First-principles data

formula; system; theory; remark; Fermi contact term for ⁶⁹Ga [MHz]; axial hyperfine coupling constant b of ⁶⁹Ga (with A∥ = a + 2b) [MHz]
wurtzite gallium nitride; aluminum substitutional on gallium adjacent to a fluorine interstitial (Al_{Ga}–Fᵢ), charge 0, spin 1/2, about Cs symmetry, nucleus: Ga with 4 N at 1.94 to 1.95 Å, 1.94 Å from the atom with the most spin, mean of 2 alike; r2SCAN on HSE06 geometries; "this charge is never the stable one; the isotropic part lacks core polarization; in a test radical the isotropic part was over 25% off the all-electron value"; -63.5; -1.81